Calculated properties

With SevenNet-0 (machine-learned potential), we obtain for Mg substituting for Zn (site 3 of 3) in Zn2SiO4-V in Imma (1 in 8) a substitutional energy of -2.93 eV.
Calculations on a neutral Au-site vacancy (site 2 of 2) in Mg2Sc2Au2AgZn in P-4m2 (32-atom simulation cell, with respect to the elemental phases) with PBEsol yield a formation enthalpy of 2.31 eV.
Calculations on the (001) surface of BaPt4In6 in I-42m (10.0 Å film) with HSE06 (remark: doubtful: it includes the strain energy of another functional's geometry) yield a surface energy of 1.10 J/m2.
Calculations on the YbAl2Si2 (11-20) surface in P-3m1 (film thickness 8.3 Å) with r2SCAN (remark: doubtful) yield a calculated electronic band gap of 0.00 eV.